DFT results

Formula  Space group  Case  Method  Result
tetragonal CaMg8Cu4  I4/mmm  -  phonons alone in r²SCAN, at 300 K  electron MFP at room temperature (r²SCAN, incl. SOC correction if any) 14.3 nm; phonon-limited electrical resistivity at room temperature 10.58 μΩ cm
BaAu2GeSe4  I222  -  HSE06  calculated energy gap 1.04 eV
orthorhombic Ta7Mo5(130) slab  Cmmm  -  r2SCAN  specific surface energy 2.82 J/m2
columbite magnesium niobate  -  -  derived from first-order quasi-harmonic phonons in HSE06 (with r²SCAN's k-mesh correction)  thermoelastic relaxation strength ΔTE (HSE06, T = 300 K) 6.78 parts per thousand
trigonal Pb2Pr4I3  P-3m1  -  rev-vdW-DF2  atomic volume 36.5 Å3/atom
cubic Ca6ZrO8(100) slab  Fm-3m  -  r2SCAN  specific surface energy 0.83 J/m2
orthorhombic Sc7Ge2Te2  Imm2  -  PBEsol  rigidity modulus 42 GPa; elastic modulus (E) 108 GPa
monoclinic Sr2P2Se6  P2_1/c  -  perturbation theory (r²SCAN)  ε∞ (AMSET input) 5.8
HgSbP  P3m1  -  r²SCAN+rVV10  rigidity modulus 16 GPa; elastic modulus (E) 43 GPa
rhombohedral CaMgS2  R-3m  -  r2SCAN  κL along the highest-κ direction at room temperature (r2SCAN, BTE) 10.47 W/mK
trigonal BiInTe  P-3m1  temperature: 300  Boltzmann equation in r²SCAN+rVV10  r2SCAN BTE mode-averaged phonon linewidth normalized by frequency at room temperature 1.12 %; relative coherence contribution to the lattice thermal conductivity at room temperature (BTE, r2SCAN) 0.88 %
D023 Pd3In  -  -  r2SCAN  transport spin polarization (negative if minority spins dominate) 0.00 %; ħω_p (minimum over directions) 3.15 eV; max. eigenvalue of the ωp tensor 3.31 eV; resistivity scaling figure of merit ρ0 × λ 31.1 10⁻¹⁶ Ω m²; best-axis resistivity scaling figure of merit ρ0 × λ 29.3 10⁻¹⁶ Ω m²; ρ0λ along the worst transport axis 35.4 10⁻¹⁶ Ω m²